## Mo((CH3)3CN)2(N(CH3)2)2 adsorbed on Mo(110) precovered with 4.6 CO per nm², 1.75 nm² cell
rev-vdW-DF2 results
net atoms-in-molecules (AIM) charge of the adsorbate: -1.20 e
adsorbate-induced work function change: -1.24 eV
highest harmonic vibrational frequency of the adsorbate: 3080 1/cm

## F-43m AlP host with cadmium incorporated at 3.12% of the aluminum lattice positions (7.6×10²⁰ cm⁻³), periodic array of neutral dopants, at the undoped r2SCAN lattice, no spin-orbit coupling
TASK on r2SCAN geometries results
remark: the same calculation in HSE06 missed its lab check; the mass is rough, as the band is strongly mixed
optical effective mass of the valence-band holes: 0.677 m₀
bare plasma energy: 1.24 eV

## Al3Sc (Pm-3m), L12 structure, in shear on (111) along [-1-12], other stresses relaxed
RPBE results
remark: past the first instability in r2SCAN
τ_true at shear strain γ = 21%: 9.26 GPa
τ_true at shear strain γ = 24.5%: 9.98 GPa
τ_true at shear strain γ = 28%: 10.4 GPa
τ_true at shear strain γ = 31.5%: 10.6 GPa
τ_true at shear strain γ = 33.2%: 10.4 GPa
τ_true at shear strain γ = 35%: 10.1 GPa

## the first intermediate in the aqueous cleavage of the Ga-O bond of Ga(OH)F(H2O)-OGa(OH)2(H2O) (a cluster model of Ga2O3) by HF with H3O⁺, 3 further explicit waters, etchant at 1 mol/L, its parts already together, a path on which the metal first binds the new group; at this point: with the bond whole and a new group other than water on the metal
B3LYP-D4/C-PCM results
Ga–O(leaving group) distance: 1.976 angstrom

## dissociation of adsorbed (CH3)3CNH2 to adsorbed CH3C(CH2)(CH3)NH2 and H on Ir(111) with 3.1 preadsorbed acetylacetonate ligands per nm², 1.61 nm² cell, acac: acetylacetonate
harmonic transition-state theory on r2SCAN+rVV10//rev-vdW-DF2 results
remark: the same calculation in rev-vdW-DF2 missed its lab check on clean surfaces' barriers; the layer has a lower arrangement that the search missed; the layer rearranges into a higher form than its reference, and a lower one may exist; the search may have missed a lower arrangement of the layer; any barrier to entering the layer is left out; may be too fast, as any rise to the separated fragments isn't counted
log10(sr) at 300 °C, with sr the reactive sticking coefficient without blocking by the layer: -4.7

## non-crystalline SnO2, reaction Sn-O + CH3OH → Sn-OCH3 + H-O of one molecule with one Sn-O bond, at one 2.11 Å bond picked as typical, with the attacked Sn bonded to 6 O, and the leaving O to 3 Sn at angles of 104° and 104° to the bond
rev-vdW-DF2 on r2SCAN+rVV10 geometries results
remark: the same calculation in r2SCAN+rVV10 missed its lab check on reaction energies; a learned potential made the glass; other bonds change too; the search is unsure in glasses with a metal; the molecule falls apart with no barrier; includes a lasting rearrangement of the glass
ΔEr with respect to the isolated gas molecule and the empty glass host (exothermic if < 0): 3.85 eV

## single Co adatom on monolayer h-BN under 1.5% of biaxial tension
r2SCAN+rVV10 results
nearest-neighbour distance to B at the saddle point for the most facile hop: 2.11 angstrom
adatom height at the transition state of the easiest hop, relative to the clean surface's outermost atom: 2.08 angstrom
Bader charge at the saddle point for the most favorable hop: 0.11 e
abs(μ_spin) on the adatom (Hirshfeld, easiest-hop saddle): 2.82 μ_B

## tantalum cluster (n = 5) on a bare TaC(100) substrate, lowest form found, unreacted with the surface
DFT (PBEsol) results
remark: the same calculation in r2SCAN+rVV10 missed its lab check; the intact adatom is only metastable
binding energy per atom relative to isolated adatoms (positive = bound): 1.79 eV
dissociation energy for loss of one atom as an isolated adatom: 1.40 eV

## reaction Al(CH3CH(CH2)CH3)2(Cp)* → Al(CH3CH(CH2)CH3)(Cp)* + CH3CH(CH2)CH3* on Al/Cu-terminated η2-CuAl(001) (axes b < c < a)
harmonic transition-state theory on r2SCAN+rVV10//rev-vdW-DF2 results
remark: the same calculation in rev-vdW-DF2 missed its lab check on barriers; an adsorbate's ring lies on the surface, and has nearly left its metal
log10(kf/s⁻¹) at 200 °C: 12.2
log10(kf/s⁻¹) at 300 °C: 12.5
log10(kf/s⁻¹) at 400 °C: 12.7

## OH-terminated amorphous SiO2 (4.1 OH nm⁻²), reaction O-H* + O-Ti(C5Me5)(OMe)2* → (O)2Ti(C5Me5)(OMe)* + MeOH (later ligand exchange; following O-H* + Ti(C5Me5)(OMe)3 → O-Ti(C5Me5)(OMe)2* + MeOH; the grafted Ti is bonded to one O of the surface), 1.45 nm² cell
r2SCAN+rVV10 results
remark: one patch of a glass that a learned potential made; so low a frequency is only rough
lower bound on the magnitude of the TS imaginary frequency: 104 1/cm

## hydroxylated α-Al2O3(1-102), with 4.1 terminal OH and 4.1 bridging OH per nm², ordered monolayer of the silanetriol C8H20O3Si (O-H* + R-Si(OH)3 → O-Si(OH)2R* + H2O, R = octyl), 4.11 molecules per nm², 1 per cell
rev-vdW-DF2 results
remark: this kind of calculation missed its lab check; the silanes aren't cross-linked; protons moved, so the layer isn't quite the equation's product
molecular layer thickness, taken as the vertical distance from the uncoated surface's top atom to the layer's top atom, H not counted: 8.9 angstrom

## interstitial hydrogen near the interface between HfO2 and Si(001), 0.2 Å into the Si from interface 1, the upper (001) face of Si against HfO2, bonded to 1 O at charge +1, bonded to 2 Hf at charge -1
TASK results
remark: one site in one model; one charge is only metastable; its depth differs with its charge; the same calculation in HSE06 missed its lab check
(+1/-1) charge transition level above the Si VBM: 1.16 eV

## clean monoclinic HfO2(-111) surface, N atom (in C2H6N; bonded to 2 C, and to Hf of the surface) of the adsorbed product of the step ZrCp(NMe2)3 → Zr(C5H5)(NMe2)2* + NMe2*, coverage 0.76 per nm²
HSE06 ΔSCF on r2SCAN+rVV10 geometries results
remark: its lab check passed, but had no case like this; the product may have lower forms
N 1s core ionization energy (relative to the vacuum level of the surface with no adsorbate, calibrated using one experimental peak): 402.15 eV

## first-order saddle point on the gas-phase ligand-exchange pathway from SiH2ClCH2CH3 + Zn(C2H5)2 to SiH2(CH2CH3)2 + Zn(C2H5)Cl, singlet path
ωB97X-D3(BJ) results
imaginary frequency magnitude: 253 1/cm
length of the additional Si-Zn bond between the two reactants: 2.56 angstrom
MBO of the extra Si–Zn bond between the two reactants: 0.23
sum of Hirshfeld atomic charges Σq over the fragment from reactant 1: -0.11 e

## wurtzite GaN, Mg-In pair (Mg_{Ga}–In_{Ga}), charge 0, spin 1/2, about C1 symmetry, nucleus: Ga with 4 N at 1.92 to 1.95 Å, 5.05 Å from the atom with the most spin
HSE06 hybrid DFT results
remark: may not be the lowest state of this charge; the cell is far too small for this state; sensitive to the k-mesh; the isotropic part lacks core polarization
gallium-69 hyperfine parameter along the principal axis of weakest coupling: -31.0 MHz
⁶⁹Ga principal hyperfine coupling constant (second largest in magnitude): -35.3 MHz
gallium-69 hyperfine parameter along the principal axis of strongest coupling: -36.3 MHz

## a Si dangling bond (backed by three N) with As in place of the Si near the interface of Si3N4 on the polar faces of GaN, 1.0 Å into the amorphous Si3N4 from interface 2, the N face, (000-1), of GaN against Si3N4
r2SCAN meta-GGA results
remark: one site in one model; shallow levels aren't counted
stable charge state q for EF anywhere in the GaN band gap: 0.00 e

## single As vacancy near where Al2O3 meets the In-terminated (001) face of InAs, 2.0 Å into the InAs from interface 1, the upper cation-terminated (001) face of InAs against Al2O3, at a site bonded to 4 In, Fermi level at the VBM of InAs, against grey As
HISS results
remark: one site in one model; includes a wider rearrangement of the stack; not converged with the cell's size; not checked against measurements
defect formation energy in charge state -3: 7.01 eV

## individual Na adatom on the bare Ta-terminated (0001) face of θ-phase TaN
rev-vdW-DF2 results
remark: the same calculation in r2SCAN+rVV10 missed its lab check on metal adatoms
adatom adsorption energy E_ads (gas-phase atom as zero, negative if bound): -2.286 eV

## a single Mn adatom on W(110), with half a layer of O in threefold hollows (2×1), including any reaction with the surface
DFT (PBEsol) results
remark: the same calculation in r2SCAN+rVV10 missed its lab check; it reacts with the surface, and a lower structure may well be missing
adatom binding energy Eb, free-atom reference (positive = bound): 3.12 eV

## bixbyite In2O3, W-Al pair (W_{In}–Al_{In}), charge +3, C1 symmetry, further mode above the host's phonon bands: the highest of 3, largest on an O with 1 W, 2 In, 4 O and 1 Al as neighbours
r2SCAN meta-GGA results
mode frequency (harmonic): 795 1/cm

## amorphous oxide with a metal composition of In:Ga:Zn = 1:2:1, Ga atom (bonded to 4 O; to 5 O without the defect; 2.81 Å from the defect) at interstitial H (charge -1; as H on metal; nearest metals Ga at 1.5 Å, Ga at 2.6 Å, Ga at 2.8 Å, Ga at 3.4 Å and Zn at 3.4 Å)
HSE06 on r2SCAN geometries results
remark: such values missed their lab check; a learned potential made the glass; usually not the lowest form at this charge; includes a lasting rearrangement of the glass
⁷¹Ga quadrupolar coupling constant C_Q: 24.1 MHz

## tetragonal P42/nmc HfO2 with Li substituting 6.25% of the cation sites and charge-compensating vacancies on 4.69% of the O sites, stress-free, one quasi-random Hf30Li2O61 cell
HSE06 hybrid DFT results
remark: not checked against measurements; the tetragonal cell is distorted, and is tetragonal only on average
calculated band gap (counting any defect levels): 5.87 eV

## CH2NH2* → CH2NH* + H* on the Ni/Si-terminated NiSi(010) surface (lattice parameters b < a < c)
harmonic transition-state theory on RPBE//rev-vdW-DF2 results
log10(kf/s⁻¹) at 200 °C: 4.5
log10(kf/s⁻¹) at 300 °C: 6.0
log10(kf/s⁻¹) at 400 °C: 7.1
log10 of the reverse rate constant in s⁻¹ at 300 °C, per site at unit coverages: 3.6

## MoSi2 (I4/mmm), brittle cleavage on a (001) plane containing an interstitial oxygen layer, C11b structure, 2.44 O per nm² or 1 per 4 primitive cells of the plane, neutral cell, cut between atomic planes 1.33 Å apart, with Si outermost on both sides
RPBE on rescaled r2SCAN geometries results
remark: not checked against measurements
change in rigid work of separation per O atom relative to the pure crystal: -2.17 eV
ideal cleavage strength (rigid separation, estimated at the opening where the r2SCAN stress peaks): 26.9 GPa
relative change in cohesive strength vs. the pure crystal (estimated at the r2SCAN peak-stress separation): -16.3 %

## cubic Y2O3 (Ia-3), Ca on Y's site next to Hf on Y's site, charge -1, spin 1/2, on the Y site with 6 O at a mean 2.28 Å and the Y site with 6 O at a mean 2.28 Å, about C1 symmetry, nucleus: O with 4 Y at 2.22 to 2.28 Å, 4.15 Å from the atom with the most spin
DD-PBE0 on HSE06 geometries results
¹⁷O isotropic hyperfine coupling constant: -16.6 MHz
¹⁷O dipolar hyperfine coupling T (A∥ = a_iso + 2T): -3.64 MHz
¹⁷O NQCC: -0.89 MHz
net spin within the atom's Voronoi cell: 0.068 electrons

## shorted metal-ferroelectric-metal structure of Pca2_1 Hf0.5Zr0.5O2(001) with Ti-terminated TiN(111) as top and bottom electrodes, 8 cation planes thick, ordered alloy, rock-salt TiN strained to fit the film, single domain, polarization counted from cubic fluorite, with Sn in place of all the outermost cations at its top interface, polarized away from the top interface, planes counted from the interface that the polarization points away from
r2SCAN+rVV10 results
remark: not checked against measurements; an interface reacted; the film became distorted at an interface
mean Bader charge per cation in cation plane 7: 2.55 e
mean Bader charge per cation in cation plane 8: 2.03 e

## Nb-doped KTaO3 perovskite (6 Nb replacing Ta per 8 f.u.), one quasi-random cell, stress-free, space group Cm, pseudocubic axes a ≤ b ≤ c, single domain at 0 K and fixed strain
r2SCAN+rVV10 with PBEsol's Born charges and ε∞ results
remark: this method missed its lab check; seems to include a switch that may be irreversible; the cell is polar, so this may be a frozen ferroelectric's response; one mode may be slightly unstable; the soft mode is very sensitive to the pseudopotentials
ΔD/(ε0 ΔE) along b between E = ±1 MV/cm: 262
field-induced polarization at 1 MV/cm along the b axis, for the stiffer field polarity: 4.75 μC cm⁻²
b-axis energy storage density (ESD) at 1 MV/cm in the stiffer sense: 2.21 J/cm³
b-axis polarization induced by a 1 MV/cm field of the softer polarity: 41.46 μC cm⁻²
energy-storage density W at E = 1 MV/cm (E ∥ b, softer polarity): 2.79 J/cm³

## amorphous In-Ga-Zn oxide (In:Ga:Zn = 2:1:1), Zn atom (bonded to 4 O at 1.87 to 2.07 Å), defect-free, quenched sample 8
HSE06 on r2SCAN geometries results
remark: such values missed their lab check; a learned potential made the glass
⁶⁷Zn NMR quadrupolar coupling parameter C_Q: -31.7 MHz

## Sn substituting for Ru at the Σ3 (111)[1-10] symmetric tilt grain boundary in CsCl-type RuAl, 1.62 solute atoms per nm²
DFT (PBEsol) results
remark: not checked against measurements; the solute's site lies off the boundary plane
lowest segregation energy relative to the same kind of site in bulk RuAl (negative if bound): -0.16 eV

## reaction Ti(N(CH3)2)3(Cp)* → Ti(N(CH3)2)3* + (Cp)* on Si-terminated C54-TiSi2(111) precovered with 3.3 N(CH3)2 per nm², 1.82 nm² cell
harmonic transition-state theory on RPBE//rev-vdW-DF2 results
remark: may be too fast, as any rise to the separated fragments isn't counted; the reactant is unbound in this method, so this means little
log10(kf/s⁻¹) at 200 °C: -29.3
log10(kf/s⁻¹) at 300 °C: -22.2
log10(kf/s⁻¹) at 400 °C: -17.2

## cubic BAs (F-43m), vacancy-Si pair (V_{B}–Si_{B}), in its lowest form at each charge
DD-r2SCAN results
remark: not checked against measurements
algebraically smallest eigenvalue of Pij, the elastic dipole tensor, in the -1 charge state with EF at the valence-band edge (positive if the crystal expands): 2.9 eV
median eigenvalue of Pij for q = -1 and EF = Ev (positive = lattice expansion): 12.8 eV
highest principal component of the elastic dipole tensor, P_max (charge state -1, Fermi level at the valence band maximum, positive for expansion of the host): 14.5 eV

## bare m-ZrO2(-111) surface, ordered monolayer of the amine C10H6F17N (R-NH2 → RNH2*, R = 1H,1H,2H,2H-perfluorodecyl), 2.25 molecules per nm², 1 per cell
BEEF-vdW on rev-vdW-DF2 geometries results
remark: not checked against measurements
SAM formation energy per molecule vs the unfunctionalized surface and gas-phase precursor (negative if exothermic): -1.77 eV